First-principles data

crystal & space group & theory & volume [Å³ per atom] \\
\hline
ordered Hf0.25Ti0.75Si2 & No. 25 & DFT-PBEsol & 14.4 \\